1. hexagonal MoS2 (0001)/tetragonal Sr3Ti2O7 (001) junction: r²SCAN+rVV10 work of separation 0.440 J/m², shortest distance across 3.21 Å, interface dipole 0.745 eV
2. R3c LiNbO3(11-20) on P21/c ZrO2(110): r²SCAN+rVV10 work of separation 2.06 J/m², shortest distance across 2.00 Å, interface dipole 1.29 eV
3. 413 MAX phase AlTi4N3 (0001)/orthorhombic Bi2TeO6 (110) junction: r²SCAN+rVV10 shortest distance across 1.91 Å, interface dipole -0.118 eV
4. monoclinic Sr2Ru3O10 (100)/cubic RhSi (111) junction: r²SCAN+rVV10 work of separation 2.80 J/m², shortest distance across 1.65 Å, contact potential -0.806 eV
5. cubic Laves phase YPt2 (110)/orthorhombic GdAlO3 (001) junction: r²SCAN+rVV10 shortest distance across 2.17 Å, interface dipole 0.279 eV
6. Pt (111)/LaAlO3 (11−20): r²SCAN+rVV10 spacing 1.98 Å
7. P21/c Bi2O3(10-1) on Fm-3m AgCl(100): r²SCAN+rVV10 work of separation 0.457 J/m², shortest distance across 2.21 Å, interface dipole -0.190 eV
8. P63/mmc Li3As(0001) on R-3m Sb2Te3(0001): r²SCAN+rVV10 with HSE06 band edges valence offset (film less substrate) 0.407 eV, conduction offset (film less substrate) 1.28 eV
9. CsCl-type ThTe (110)/rhombohedral Bi4Se3 (0001) junction: r²SCAN+rVV10 work of separation 1.50 J/m², shortest distance across 2.86 Å, contact potential -2.37 eV
10. hexagonal MoTe2 (0001) on monoclinic Cu2SiS3 (010): r²SCAN+rVV10 with HSE06 band edges valence offset (film less substrate) 0.899 eV, conduction offset (film less substrate) -0.398 eV
11. fcc Pt (110)/trigonal ThCu2P2 (0001) junction: r²SCAN+rVV10 shortest distance across 2.32 Å, interface dipole 0.942 eV
12. trigonal SrMg2Bi2 (10-11)/tetragonal Zr3GeO8 (101) junction, coincidence cell 2: r²SCAN+rVV10 work of separation 1.34 J/m², shortest distance across 1.95 Å, interface dipole 0.859 eV